α-Al2O3 in R-3c, Hf on Al's site next to Mg on Al's site, in its lowest form at each charge
functional: HSEsol
remark: not checked against measurements
relaxation volume for q = +1, EF at the VBM: 14.8 Å³
relaxation volume for q = +1, EF at the CBM: 22.7 Å³